DFT results

According to r²SCAN+rVV10, H2 adsorbed on bare bixbyite Y2O3(111) (coverage 0.52 per nm², intact) has a shortest H(adsorbate)-Y(surface) bond length of 2.60 Å and a maximum change in H–H bond length upon adsorption of 0.013 Å.